Computed values

K2NiF4-type Sr2MoO4 (001) surface by r²SCAN => work function φ 1.68 eV